Calculated properties

Within DFT-r2SCAN, CaAg5SbO6 in No. 163 is found to have a V_zz(Ca) of 3.35 ×10²¹ V/m², a (V_xx − V_yy)/V_zz at the Ca site of 0.00, a Ca quadrupolar coupling magnitude of 3.30 MHz, a highest zero-field quadrupole resonance frequency of the Ca nuclei of 0.708 MHz, a V_zz(Sb) of -0.119 ×10²¹ V/m² and a (V_xx − V_yy)/V_zz at the Sb site of 0.00.
Within r2SCAN+U, Mo(S2O5)(SO4) in No. 9 is found to have a V_zz(Mo) of 13.3 ×10²¹ V/m², a (V_xx − V_yy)/V_zz at the Mo site of 0.13, a Mo quadrupolar coupling magnitude of 7.07 MHz and a highest zero-field quadrupole resonance frequency of the Mo nuclei of 2.11 MHz.
Sr2CuAl7 in No. 115 was studied in DFT-r2SCAN, where its V_zz(Sr) equals 1.62 ×10²¹ V/m², its (V_xx − V_yy)/V_zz at the Sr site equals 0.87, its Sr quadrupolar coupling magnitude equals 11.9 MHz, its highest zero-field quadrupole resonance frequency of the Sr nuclei equals 1.86 MHz, its V_zz(Cu) equals -1.92 ×10²¹ V/m² and its (V_xx − V_yy)/V_zz at the Cu site equals 0.00.
Cs2Bi2PuS6 in No. 12 was studied in r2SCAN+rVV10, where its V_zz(Cs) equals -12.5 ×10²¹ V/m², its (V_xx − V_yy)/V_zz at the Cs site equals 0.15, its Cs quadrupolar coupling magnitude equals 1.04 MHz, its highest zero-field quadrupole resonance frequency of the Cs nuclei equals 0.222 MHz, its V_zz(Bi) equals -3.78 ×10²¹ V/m² and its (V_xx − V_yy)/V_zz at the Bi site equals 0.60.
Ti2Ir3In2 in R-3m was studied in DFT-r2SCAN, where its V_zz(Ti) equals 4.88 ×10²¹ V/m², its (V_xx − V_yy)/V_zz at the Ti site equals 0.00, its Ti quadrupolar coupling magnitude equals 29.1 MHz, its highest zero-field quadrupole resonance frequency of the Ti nuclei equals 6.24 MHz, its V_zz(In) equals -6.39 ×10²¹ V/m² and its (V_xx − V_yy)/V_zz at the In site equals 0.00.
Y2Pd5Cu2Zn in No. 127 was studied in DFT-r2SCAN, where its V_zz(Zn) equals -2.12 ×10²¹ V/m², its (V_xx − V_yy)/V_zz at the Zn site equals 0.00, its Zn quadrupolar coupling magnitude equals 6.25 MHz and its highest zero-field quadrupole resonance frequency of the Zn nuclei equals 1.87 MHz.
K2PO3F in No. 62 was studied in DFT-r2SCAN, where its V_zz(P) equals 9.90 ×10²¹ V/m², its (V_xx − V_yy)/V_zz at the P site equals 0.04, its V_zz(F) equals 15.6 ×10²¹ V/m² and its (V_xx − V_yy)/V_zz at the F site equals 0.03.
Within DFT-r2SCAN, BaZn5 in No. 62 is found to have a V_zz(Ba) of -8.31 ×10²¹ V/m², a (V_xx − V_yy)/V_zz at the Ba site of 0.55, a Ba quadrupolar coupling magnitude of 47.4 MHz and a highest zero-field quadrupole resonance frequency of the Ba nuclei of 24.8 MHz.
Within DFT-r2SCAN, Tl5IF8 in No. 82 is found to have a V_zz(I) of -215 ×10²¹ V/m², a (V_xx − V_yy)/V_zz at the I site of 0.00, an I quadrupolar coupling magnitude of 3575 MHz and a highest zero-field quadrupole resonance frequency of the I nuclei of 1073 MHz.
Sr2GdSbO6 in P21/c was studied in DFT-r2SCAN, where its V_zz(Sr) equals -4.80 ×10²¹ V/m², its (V_xx − V_yy)/V_zz at the Sr site equals 0.31, its Sr quadrupolar coupling magnitude equals 35.4 MHz, its highest zero-field quadrupole resonance frequency of the Sr nuclei equals 5.86 MHz, its V_zz(Gd) equals 2.68 ×10²¹ V/m² and its (V_xx − V_yy)/V_zz at the Gd site equals 0.11.
double perovskite Ba2MnMoO6 was studied in r2SCAN+U, where its V_zz(Ba) equals 0.00 ×10²¹ V/m², its V_zz(Mn) equals -0.014 ×10²¹ V/m², its (V_xx − V_yy)/V_zz at the Mn site equals 0.00, its Mn quadrupolar coupling magnitude equals 0.110 MHz, its highest zero-field quadrupole resonance frequency of the Mn nuclei equals 0.033 MHz and its V_zz(Mo) equals -0.03 ×10²¹ V/m².
Ca2Mg3In5 in No. 72 was studied in DFT-r2SCAN, where its V_zz(Ca) equals 1.25 ×10²¹ V/m², its (V_xx − V_yy)/V_zz at the Ca site equals 0.16, its Ca quadrupolar coupling magnitude equals 1.23 MHz and its highest zero-field quadrupole resonance frequency of the Ca nuclei equals 0.264 MHz.
Within r2SCAN+rVV10, RbNaZrBr6 in No. 163 is found to have a V_zz(Br) of 14.4 ×10²¹ V/m², a (V_xx − V_yy)/V_zz at the Br site of 0.10, a Br quadrupolar coupling magnitude of 108 MHz and a highest zero-field quadrupole resonance frequency of the Br nuclei of 53.8 MHz.
Within DFT-r2SCAN, Cu2ScAlO4 in No. 164 is found to have a V_zz(Cu) of -8.08 ×10²¹ V/m², a (V_xx − V_yy)/V_zz at the Cu site of 0.00, a Cu quadrupolar coupling magnitude of 43.0 MHz, a highest zero-field quadrupole resonance frequency of the Cu nuclei of 21.5 MHz, a V_zz(Sc) of 1.34 ×10²¹ V/m² and a (V_xx − V_yy)/V_zz at the Sc site of 0.00.
Within DFT-r2SCAN, Rb4AuSb in No. 15 is found to have a V_zz(Sb) of 6.16 ×10²¹ V/m², a (V_xx − V_yy)/V_zz at the Sb site of 0.36, a Sb quadrupolar coupling magnitude of 80.9 MHz and a highest zero-field quadrupole resonance frequency of the Sb nuclei of 23.7 MHz.
LuNiOsSi2 in No. 119 was studied in DFT-r2SCAN, where its V_zz(Lu) equals -9.07 ×10²¹ V/m², its (V_xx − V_yy)/V_zz at the Lu site equals 0.00, its Lu quadrupolar coupling magnitude equals 766 MHz, its highest zero-field quadrupole resonance frequency of the Lu nuclei equals 164 MHz, its V_zz(Ni) equals -1.99 ×10²¹ V/m² and its (V_xx − V_yy)/V_zz at the Ni site equals 0.00.